{"formula": "In2O3 (amorphous)", "case": "O atom (neighbours In at 2.06 Å (which has 5 O), In at 2.26 Å (6 O), In at 2.33 Å (6 O), In at 2.37 Å (6 O)), undefected host, quenched structure no. 3", "xc": "DFT-r2SCAN", "remark": "not checked against measurements; a learned potential made the glass", "initial-state O 1s core-level shift (CLS) from the mean O binding energy in the defect-free film [eV]": 0.09}
{"formula": "a-InGaZnO4 model prepared by cooling at 270 K/ps", "case": "O atom (bonded to 2 In, 1 Ga and 1 Zn; 2.89 Å from the defect) at an O vacancy holding one H (charge +1; as H on metal; the missing O was bonded to 2 In, 1 Ga and 1 Zn; nearest metals In at 2.0 Å, Zn at 2.2 Å, In at 2.8 Å, Ga at 3.3 Å and Ga at 3.5 Å)", "xc": "DFT-r2SCAN", "remark": "not checked against measurements; a learned potential made the glass; includes a lasting rearrangement of the glass; without the cell's charged background, about 0.2 eV higher per unit of positive charge; with the core hole its sign may differ", "initial-state O 1s core-level shift (CLS) from the mean O binding energy in the defect-free film [eV]": 0.50, "change in the atom's initial-state O 1s binding energy on introducing the defect [eV]": -0.14}
{"formula": "amorphous In-Ga-Zn oxide (In:Ga:Zn = 2:3:1)", "case": "O atom (bonded to 3 Ga; 3.63 Å from the defect) at an O vacancy holding one H (charge +1; as H on metal; the missing O was bonded to 1 In, 2 Ga and 1 Zn; nearest metals Ga at 2.0 Å, Ga at 2.2 Å, Zn at 2.2 Å, In at 2.6 Å and Ga at 2.9 Å)", "xc": "DFT-r2SCAN", "remark": "not checked against measurements; a learned potential made the glass; includes a lasting rearrangement of the glass; without the cell's charged background, about 0.2 eV higher per unit of positive charge; with the core hole its sign may differ", "initial-state O 1s core-level shift (CLS) from the mean O binding energy in the defect-free film [eV]": 1.11, "change in the atom's initial-state O 1s binding energy on introducing the defect [eV]": 0.90}
{"formula": "amorphous gallium-zinc oxide (1:5 Ga:Zn)", "case": "O atom (bonded to 1 Ga and 3 Zn; 3.89 Å from the defect) at interstitial H (charge -1; as a hydroxyl; nearest metals Zn at 2.2 Å, Ga at 2.3 Å, Zn at 2.5 Å, Zn at 2.6 Å and Zn at 2.7 Å)", "xc": "DFT-r2SCAN", "remark": "not checked against measurements; a learned potential made the glass; metals trap two of the electrons, and in HSE06 such forms are almost never as stable as charge +1; includes a lasting rearrangement of the glass; without the cell's charged background, about 0.2 eV higher per unit of positive charge; with the core hole its sign may differ", "initial-state O 1s core-level shift (CLS) from the mean O binding energy in the defect-free film [eV]": 0.39, "change in the atom's initial-state O 1s binding energy on introducing the defect [eV]": 0.01}
{"formula": "amorphous InGaZnO_x (In/Ga/Zn molar ratio 1/1/4)", "case": "O atom (bonded to 2 In and 2 Zn; 3.17 Å from the defect) at an O vacancy holding one H (charge +1; as H on metal; the missing O was bonded to 1 In and 2 Zn; nearest metals Zn at 1.8 Å, In at 2.0 Å, Zn at 3.0 Å, Zn at 3.1 Å and Ga at 3.1 Å)", "xc": "DFT-r2SCAN", "remark": "not checked against measurements; a learned potential made the glass; without the cell's charged background, about 0.2 eV higher per unit of positive charge; with the core hole its sign may differ", "initial-state O 1s core-level shift (CLS) from the mean O binding energy in the defect-free film [eV]": 0.41, "change in the atom's initial-state O 1s binding energy on introducing the defect [eV]": 0.16}
{"formula": "amorphous InGaZnO_x (In/Ga/Zn molar ratio 1/2/1)", "case": "O atom (bonded to 1 In and 2 Ga; 3.50 Å from the defect) at an O vacancy (charge +2; the missing O was bonded to 1 In and 2 Ga; nearest metals Ga at 2.0 Å, In at 2.4 Å, Ga at 2.6 Å, Zn at 2.6 Å and In at 3.2 Å)", "xc": "DFT-r2SCAN", "remark": "not checked against measurements; a learned potential made the glass; includes a lasting rearrangement of the glass; without the cell's charged background, about 0.2 eV higher per unit of positive charge; with the core hole its sign may differ", "initial-state O 1s core-level shift (CLS) from the mean O binding energy in the defect-free film [eV]": 0.54, "change in the atom's initial-state O 1s binding energy on introducing the defect [eV]": -0.17}
{"formula": "amorphous InGaZnO_x (In/Ga/Zn molar ratio 1/1/2)", "case": "O atom (bonded to 3 In and 1 Zn; 3.38 Å from the defect) at interstitial H (charge -1; as a hydroxyl; nearest metals Ga at 2.3 Å, Zn at 2.4 Å, Zn at 2.5 Å, Ga at 2.6 Å and In at 2.8 Å)", "xc": "DFT-r2SCAN", "remark": "not checked against measurements; a learned potential made the glass; metals trap two of the electrons, and in HSE06 such forms are almost never as stable as charge +1; includes a lasting rearrangement of the glass; without the cell's charged background, about 0.2 eV higher per unit of positive charge; with the core hole its sign may differ", "initial-state O 1s core-level shift (CLS) from the mean O binding energy in the defect-free film [eV]": -0.03, "change in the atom's initial-state O 1s binding energy on introducing the defect [eV]": -0.28}
{"formula": "amorphous InGaZnO_x (In/Ga/Zn molar ratio 4/2/3)", "case": "O atom (bonded to 1 In and 3 Zn; 3.71 Å from the defect) at interstitial H (charge +1; as a hydroxyl; nearest metals Zn at 2.4 Å, Zn at 2.5 Å, Zn at 2.6 Å, In at 2.8 Å and In at 3.6 Å)", "xc": "DFT-r2SCAN", "remark": "not checked against measurements; a learned potential made the glass; includes a lasting rearrangement of the glass; without the cell's charged background, about 0.2 eV higher per unit of positive charge; with the core hole its sign may differ", "initial-state O 1s core-level shift (CLS) from the mean O binding energy in the defect-free film [eV]": -0.07, "change in the atom's initial-state O 1s binding energy on introducing the defect [eV]": -0.06}
{"formula": "amorphous InGaZnO_x (In/Ga/Zn molar ratio 1/3/6)", "case": "O atom (bonded to 1 Ga and 2 Zn; 2.87 Å from the defect) at an O vacancy holding one H (charge -1; as H on metal; the missing O was bonded to 1 In and 2 Zn; nearest metals Zn at 1.8 Å, In at 2.1 Å, Zn at 2.8 Å, Zn at 2.8 Å and Zn at 3.0 Å)", "xc": "DFT-r2SCAN", "remark": "not checked against measurements; a learned potential made the glass; it may ionize in a larger cell; metals trap two of the electrons, and in HSE06 such forms are almost never as stable as charge +1; without the cell's charged background, about 0.2 eV higher per unit of positive charge; with the core hole its sign may differ", "initial-state O 1s core-level shift (CLS) from the mean O binding energy in the defect-free film [eV]": -0.38, "change in the atom's initial-state O 1s binding energy on introducing the defect [eV]": -0.02}
{"formula": "amorphous InGaZnO_x (In/Ga/Zn molar ratio 4/1/1)", "case": "O atom (of a hydroxyl; neighbours In at 2.12 Å (which has 6 O), In at 2.12 Å (5 O), In at 2.38 Å (6 O); H at 0.978 Å; 0.98 Å from the defect) at interstitial H (charge +1; as a hydroxyl; nearest metals In at 2.3 Å, In at 2.6 Å, Zn at 2.6 Å, In at 2.6 Å and In at 2.8 Å)", "xc": "DFT-r2SCAN", "remark": "not checked against measurements; a learned potential made the glass; without the cell's charged background, about 0.2 eV higher per unit of positive charge; with the core hole its sign may differ", "initial-state O 1s core-level shift (CLS) from the mean O binding energy in the defect-free film [eV]": 0.93, "change in the atom's initial-state O 1s binding energy on introducing the defect [eV]": 1.79}
{"formula": "amorphous In-Ga-Zn oxide (In:Ga:Zn = 2:1:1)", "case": "O atom (bonded to 2 Ga and 1 Zn; 2.68 Å from the defect) at interstitial H (charge +1; as a hydroxyl; nearest metals Ga at 2.4 Å, In at 2.5 Å, Zn at 2.6 Å, In at 2.6 Å and Zn at 3.0 Å)", "xc": "DFT-r2SCAN", "remark": "not checked against measurements; a learned potential made the glass; without the cell's charged background, about 0.2 eV higher per unit of positive charge; with the core hole its sign may differ", "initial-state O 1s core-level shift (CLS) from the mean O binding energy in the defect-free film [eV]": 0.17, "change in the atom's initial-state O 1s binding energy on introducing the defect [eV]": -0.19}
{"formula": "amorphous indium-zinc oxide (1:3 In:Zn)", "case": "O atom (bonded to 2 In and 2 Zn; 3.47 Å from the defect) at an O vacancy (charge 0; the missing O was bonded to 2 In and 2 Zn; nearest metals Zn at 1.6 Å, Zn at 1.8 Å, In at 1.9 Å, In at 2.8 Å and Zn at 2.9 Å)", "xc": "DFT-r2SCAN", "remark": "not checked against measurements; a learned potential made the glass; with the core hole its sign may differ", "initial-state O 1s core-level shift (CLS) from the mean O binding energy in the defect-free film [eV]": 0.39, "change in the atom's initial-state O 1s binding energy on introducing the defect [eV]": -0.10}
{"formula": "amorphous InGaZnO_x (In/Ga/Zn molar ratio 1/4/1)", "case": "O atom (bonded to 1 In, 2 Ga and 1 Zn; 3.95 Å from the defect) at interstitial H (charge +1; as a hydroxyl; nearest metals In at 2.5 Å, In at 2.7 Å, Ga at 3.0 Å, In at 3.2 Å and In at 3.3 Å)", "xc": "DFT-r2SCAN", "remark": "not checked against measurements; a learned potential made the glass; without the cell's charged background, about 0.2 eV higher per unit of positive charge; with the core hole its sign may differ", "initial-state O 1s core-level shift (CLS) from the mean O binding energy in the defect-free film [eV]": -0.17, "change in the atom's initial-state O 1s binding energy on introducing the defect [eV]": 0.09}
{"formula": "amorphous InGaZnO_x (In/Ga/Zn molar ratio 2/1/2)", "case": "O atom (bonded to 1 In, 1 Ga and 2 Zn; 2.94 Å from the defect) at an O vacancy holding one H (charge +1; as H on metal; the missing O was bonded to 1 In and 2 Ga; nearest metals Ga at 2.1 Å, Ga at 2.4 Å, In at 2.7 Å, Zn at 3.2 Å and Zn at 3.2 Å)", "xc": "DFT-r2SCAN", "remark": "not checked against measurements; a learned potential made the glass; without the cell's charged background, about 0.2 eV higher per unit of positive charge; with the core hole its sign may differ", "initial-state O 1s core-level shift (CLS) from the mean O binding energy in the defect-free film [eV]": -0.09, "change in the atom's initial-state O 1s binding energy on introducing the defect [eV]": -0.19}
{"formula": "amorphous InGaZnO_x (In/Ga/Zn molar ratio 2/1/3)", "case": "O atom (bonded to 1 In, 1 Ga and 1 Zn; 2.85 Å from the defect) at an O vacancy (charge +2; the missing O was bonded to 1 In, 1 Ga and 2 Zn; nearest metals Zn at 2.1 Å, Zn at 2.1 Å, In at 2.4 Å, Ga at 2.6 Å and In at 3.0 Å)", "xc": "DFT-r2SCAN", "remark": "not checked against measurements; a learned potential made the glass; without the cell's charged background, about 0.2 eV higher per unit of positive charge; with the core hole its sign may differ", "initial-state O 1s core-level shift (CLS) from the mean O binding energy in the defect-free film [eV]": -0.36, "change in the atom's initial-state O 1s binding energy on introducing the defect [eV]": 0.32}
{"formula": "amorphous InGaZnO_x (In/Ga/Zn molar ratio 3/2/1)", "case": "O atom (bonded to 2 In and 1 Ga; 3.07 Å from the defect) at an O vacancy holding one H (charge +1; as H on metal; the missing O was bonded to 2 In, 1 Ga and 1 Zn; nearest metals Ga at 1.9 Å, Zn at 2.5 Å, In at 2.7 Å, In at 3.1 Å and In at 3.6 Å)", "xc": "DFT-r2SCAN", "remark": "not checked against measurements; a learned potential made the glass; without the cell's charged background, about 0.2 eV higher per unit of positive charge; with the core hole its sign may differ", "initial-state O 1s core-level shift (CLS) from the mean O binding energy in the defect-free film [eV]": 0.32, "change in the atom's initial-state O 1s binding energy on introducing the defect [eV]": 0.18}